PBE0@PBE gives the (001) surface of monoclinic ordered Ge0.5Si0.5O2 (#14) (9.4 Å slab) a valence band maximum below the vacuum level of 8.98 eV.